{"compound": "C6H4Ag2N8", "space_group": "Pna21", "method": "r²SCAN+rVV10", "average Bader volume of Ag [Å^3]": 20.6, "average Bader volume of C [Å^3]": 9.2, "average Bader volume of N [Å^3]": 12.5, "average Bader volume of H [Å^3]": 5.8}
{"compound": "Co1 Ni1 Th2", "space_group": "P21/m", "method": "r²SCAN", "average Bader volume of Th [Å^3]": 23.6, "average Bader volume of Co [Å^3]": 18.6, "average Bader volume of Ni [Å^3]": 18.7}
{"compound": "Al1 Ca3 Sb3", "space_group": "Pnma", "method": "r²SCAN+rVV10", "average Bader volume of Ca [Å^3]": 15.3, "average Bader volume of Al [Å^3]": 11.1, "average Bader volume of Sb [Å^3]": 49.4}
{"compound": "Al1 Cr4 Cu1 Se8", "space_group": "F-43m", "method": "r²SCAN", "average Bader volume of Cu [Å^3]": 15.5, "average Bader volume of Al [Å^3]": 6.7, "average Bader volume of Cr [Å^3]": 10.7, "average Bader volume of Se [Å^3]": 27.9}
{"compound": "Ca1 La3 Ru1", "space_group": "Cm", "method": "r²SCAN", "average Bader volume of Ca [Å^3]": 25.3, "average Bader volume of La [Å^3]": 40.6, "average Bader volume of Ru [Å^3]": 34.8}
{"compound": "Co1 Pt3", "space_group": "C2/m", "method": "r²SCAN", "average Bader volume of Co [Å^3]": 10.2, "average Bader volume of Pt [Å^3]": 15.9}
{"compound": "Rb3NaF4", "space_group": "I4/mmm", "method": "r²SCAN", "average Bader volume of Rb [Å^3]": 25.5, "average Bader volume of Na [Å^3]": 10.0, "average Bader volume of F [Å^3]": 18.8}
{"compound": "Li3 O4 Ta1", "space_group": "Pmn21", "method": "r²SCAN", "average Bader volume of Li [Å^3]": 3.0, "average Bader volume of Ta [Å^3]": 11.4, "average Bader volume of O [Å^3]": 17.2}
{"compound": "Cu1 La1 Pd1", "space_group": "C2/m", "method": "r²SCAN", "average Bader volume of La [Å^3]": 21.9, "average Bader volume of Pd [Å^3]": 23.4, "average Bader volume of Cu [Å^3]": 17.6}
{"compound": "Ge1 I8 Li6", "space_group": "Fm-3m", "method": "r²SCAN+rVV10", "average Bader volume of Li [Å^3]": 4.2, "average Bader volume of Ge [Å^3]": 18.9, "average Bader volume of I [Å^3]": 47.8}
{"compound": "Ni1 Pd1 Si2 Sr1", "space_group": "I-4m2", "method": "r²SCAN", "average Bader volume of Sr [Å^3]": 17.0, "average Bader volume of Ni [Å^3]": 15.2, "average Bader volume of Pd [Å^3]": 20.2, "average Bader volume of Si [Å^3]": 17.7}
{"compound": "In4 Lu5 Ni2", "space_group": "Pbam", "method": "r²SCAN", "average Bader volume of Lu [Å^3]": 16.5, "average Bader volume of Ni [Å^3]": 20.6, "average Bader volume of In [Å^3]": 29.0}
{"compound": "Au1 Ga2 Rh1 Sr1", "space_group": "P4/nmm", "method": "r²SCAN", "average Bader volume of Sr [Å^3]": 18.3, "average Bader volume of Rh [Å^3]": 21.6, "average Bader volume of Au [Å^3]": 28.3, "average Bader volume of Ga [Å^3]": 16.4}
{"compound": "Cr1 K3 Se6 Y2", "space_group": "C2/m", "method": "r²SCAN+rVV10", "average Bader volume of K [Å^3]": 21.1, "average Bader volume of Y [Å^3]": 15.1, "average Bader volume of Cr [Å^3]": 11.6, "average Bader volume of Se [Å^3]": 36.1}
{"compound": "La2NiIr4Sn3", "space_group": "P-4m2", "method": "r²SCAN", "average Bader volume of La [Å^3]": 21.5, "average Bader volume of Ni [Å^3]": 14.2, "average Bader volume of Ir [Å^3]": 24.1, "average Bader volume of Sn [Å^3]": 18.3}
{"compound": "NaFe4Sb12 skutterudite", "method": "r²SCAN", "average Bader volume of Na [Å^3]": 9.9, "average Bader volume of Fe [Å^3]": 13.6, "average Bader volume of Sb [Å^3]": 27.3}